Simulation summary

We ran RPBE on the (0001) surface plane of Mg1 Ni4 Ti3 (R-3m) (remark: on the Ni side of (0001), next to Ni and Ti) and found that its RPBE energy barrier for N$_2$ dissociation from the molecularly adsorbed state is 0.11 eV and its DFT-RPBE energy of side-by-side N$_2$ dissociation products is -2.86 eV. We ran RPBE on the (0001) surface plane of Co4 Mg1 Ti3 (R-3m) (remark: on the Co side of (0001), next to Co and Ti) and found that its RPBE energy barrier for N$_2$ dissociation from the molecularly adsorbed state is 0.55 eV, its DFT-RPBE energy of side-by-side N$_2$ dissociation products is -3.07 eV and its E$_{TS}$ for N$_2$ dissociation in RPBE is -0.362 eV. We ran RPBE on the (100) surface plane of dititanium carbide (Fd-3m) (remark: on (100), next to Ti) and found that its RPBE energy barrier for N$_2$ dissociation from the molecularly adsorbed state is 0.22 eV and its DFT-RPBE energy of side-by-side N$_2$ dissociation products is -6.07 eV. When the (0001) surface of Ti4CH3 (R-3m) is calculated with RPBE (remark: on the Ti side of (0001), next to Ti), the RPBE energy barrier for N$_2$ dissociation from the molecularly adsorbed state is 0.62 eV, the DFT-RPBE energy of side-by-side N$_2$ dissociation products is -5.38 eV and the E$_{TS}$ for N$_2$ dissociation in RPBE is -2.66 eV. We ran RPBE on the (001) surface plane of Al1 Ho2 Ni2 (Immm) (remark: on (001), next to Ho and Ni) and found that its RPBE energy barrier for N$_2$ dissociation from the molecularly adsorbed state is 0.83 eV, its activation barrier E$_a$ for dissociating gaseous N$_2$ on the surface, calculated with the RPBE functional is 0.55 eV and its E$_{TS}$ for N$_2$ dissociation in RPBE is 0.55 eV. When the (20-21) surface plane of Ga1 Si1 Ti6 (P-6m2) is calculated with RPBE (remark: on the Ti3Si side of (20−21), next to Ti), the RPBE energy barrier for N$_2$ dissociation from the molecularly adsorbed state is 0.19 eV and the DFT-RPBE energy of side-by-side N$_2$ dissociation products is -6.14 eV. We ran RPBE on the (001) surface plane of In5 La1 Rh1 (P4/mmm) (remark: on the LaIn side of (001), next to In and La) and found that its RPBE energy barrier for N$_2$ dissociation from the molecularly adsorbed state is 1.71 eV, its activation barrier E$_a$ for dissociating gaseous N$_2$ on the surface, calculated with the RPBE functional is 1.51 eV, its DFT-RPBE energy of side-by-side N$_2$ dissociation products is 0.36 eV and its E$_{TS}$ for N$_2$ dissociation in RPBE is 1.51 eV. We ran RPBE on the (111) surface of RuIr7 (Fm-3m) (remark: on the RuIr3 side of (111), next to Ir and Ru) and found that its RPBE energy barrier for N$_2$ dissociation from the molecularly adsorbed state is 2.67 eV, its activation barrier E$_a$ for dissociating gaseous N$_2$ on the surface, calculated with the RPBE functional is 2.37 eV, its DFT-RPBE energy of side-by-side N$_2$ dissociation products is 0.64 eV and its E$_{TS}$ for N$_2$ dissociation in RPBE is 2.369 eV. When the (31-2) surface plane of Hf1 N4 Ti4 (C2/m) is calculated with RPBE (remark: on (31−2), next to Ti), the RPBE energy barrier for N$_2$ dissociation from the molecularly adsorbed state is 0.76 eV and the DFT-RPBE energy of side-by-side N$_2$ dissociation products is -1.00 eV. When the (010) surface of TaRe2B (Cmcm) is calculated with RPBE (remark: on (010), next to Re and Ta), the RPBE energy barrier for N$_2$ dissociation from the molecularly adsorbed state is 0.32 eV and the DFT-RPBE energy of side-by-side N$_2$ dissociation products is -2.42 eV. We ran RPBE on the (10-14) surface plane of Ga1 Ge1 Sr1 (P6$_3$/mmc) (remark: on (10−14), next to Ga and Sr) and found that its RPBE energy barrier for N$_2$ dissociation from the molecularly adsorbed state is 2.22 eV, its activation barrier E$_a$ for dissociating gaseous N$_2$ on the surface, calculated with the RPBE functional is 2.11 eV, its DFT-RPBE energy of side-by-side N$_2$ dissociation products is 2.11 eV and its E$_{TS}$ for N$_2$ dissociation in RPBE is 2.111 eV. When the (010) surface of Ba2Rh5Sn4 (Fmmm) is calculated with RPBE (remark: on (010), next to Ba, Rh and Sn), the RPBE energy barrier for N$_2$ dissociation from the molecularly adsorbed state is 4.59 eV, the activation barrier E$_a$ for dissociating gaseous N$_2$ on the surface, calculated with the RPBE functional is 3.43 eV, the DFT-RPBE energy of side-by-side N$_2$ dissociation products is 2.37 eV and the E$_{TS}$ for N$_2$ dissociation in RPBE is 3.425 eV. We ran RPBE on the (210) surface plane of Ir1 Sb1 Yb1 (Pnma) (remark: on (210), next to Ir and Yb) and found that its RPBE energy barrier for N$_2$ dissociation from the molecularly adsorbed state is 2.36 eV, its activation barrier E$_a$ for dissociating gaseous N$_2$ on the surface, calculated with the RPBE functional is 2.02 eV and its E$_{TS}$ for N$_2$ dissociation in RPBE is 2.023 eV. When the (001) surface of NbMo5 (Cmmm) is calculated with RPBE (remark: on the NbMo2 side of (001), next to Mo and Nb), the RPBE energy barrier for N$_2$ dissociation from the molecularly adsorbed state is 0.70 eV and the DFT-RPBE energy of side-by-side N$_2$ dissociation products is -2.93 eV. We ran RPBE on the (111) surface of Zr4Rh7Ge6 (Im-3m) (remark: on (111), next to Rh and Zr) and found that its RPBE energy barrier for N$_2$ dissociation from the molecularly adsorbed state is 2.04 eV, its activation barrier E$_a$ for dissociating gaseous N$_2$ on the surface, calculated with the RPBE functional is 1.71 eV, its DFT-RPBE energy of side-by-side N$_2$ dissociation products is -0.27 eV and its E$_{TS}$ for N$_2$ dissociation in RPBE is 1.706 eV. We ran RPBE on the (100) surface of ZrZn (Pm-3m) (remark: on the Zr side of (100), next to Zr) and found that its RPBE energy barrier for N$_2$ dissociation from the molecularly adsorbed state is 0.60 eV, its DFT-RPBE energy of side-by-side N$_2$ dissociation products is -4.93 eV and its E$_{TS}$ for N$_2$ dissociation in RPBE is -3.099 eV. We ran RPBE on the (123) surface plane of Ni8 Si2 Zn1 (Immm) (remark: on (123), next to Ni and Si) and found that its RPBE energy barrier for N$_2$ dissociation from the molecularly adsorbed state is 2.76 eV, its activation barrier E$_a$ for dissociating gaseous N$_2$ on the surface, calculated with the RPBE functional is 2.23 eV, its DFT-RPBE energy of side-by-side N$_2$ dissociation products is 0.69 eV and its E$_{TS}$ for N$_2$ dissociation in RPBE is 2.228 eV. When the (001) surface of TiNb2C (C2/m) is calculated with RPBE (remark: on the Ti side of (001), nearest to Ti), the RPBE energy barrier for N$_2$ dissociation from the molecularly adsorbed state is 0.57 eV, the E$_{TS}$ for N$_2$ dissociation in RPBE is -2.89 eV and the DFT-RPBE energy of side-by-side N$_2$ dissociation products is -4.86 eV.